Simulation summary

Calculations on ScInGa2O6 [#146] (R3 ordered phase, 38% dissimilar pairs) with revPBE (remark: doubtful: it includes the strain energy of another functional's geometry) yield an E_rel (reference: R3 ordering, 25% unlike pairs) of 1.636 meV/atom.

With MACE-MPA-0 (machine-learned potential), we obtain for ordered MgGe0.5Si0.5O3 [#146] (R3 ordered phase, 100% dissimilar pairs) an E_rel (reference: R3 ordering, 25% unlike pairs) of 104.2 meV/atom.

With PBE, we obtain for ordered LiTa0.5Nb0.5O3 [#146] (R3 ordered phase, 75% dissimilar pairs) an E_rel (reference: R3 ordering, 25% unlike pairs) of 40.48 meV/atom.